{"compound": "ordered Mg0.5Cd0.5SnO3", "space_group": "R3", "system": "vanadium on the Sn site (site 2 of 2), 1 of 8 replaced", "method": "PBE", "net spin moment of the cell [μB]": 0.925, "largest spin moment on one atom [μB]": 0.874}